Crystal & Symmetry & Case & Method & Remark & Result \\
\hline
RbNaZn2P2 & P4mm & - & DFT (PBEsol) & without LO-TO splitting & top optical phonon 295 cm⁻¹ \\
tetragonal Nb$_3$CoMo$_4$ & No. 123 & - & DFT (PBEsol) & - & volume 15 Å³ per atom \\
BaRhGe3 & Fmm2 & - & DFT-LDA & - & density of states within about 0.4 eV of the Fermi level 0.437 states/eV per atom \\
TaTiNb4Si4 & P4/m & -0.5% biaxial strain in the (001) plane & hybrid DFT (HSE06) & - & lowest optical phonon at the zone centre (negative if imaginary) 106.4 cm⁻¹ \\